Computed values

- TiIr (space group Pm-3m): DFT-r2SCAN calculated band gap 0.00 eV [experimental value: TiIr (phase not stated): band gap = 0 eV (a metal, no gap)]